{"formula": "rhombohedral ZrHfCO", "sg": "#160", "xc": "MACE-MPA-0 (machine-learned potential)", "polycrystalline shear modulus in the Voigt-Reuss-Hill approximation [GPa]": 104.4, "Young's modulus (Voigt–Reuss–Hill average) [GPa]": 269.6, "c11 [GPa]": 367.9, "c12 [GPa]": 149.4, "c13 [GPa]": 129.6, "c33 [GPa]": 386.9}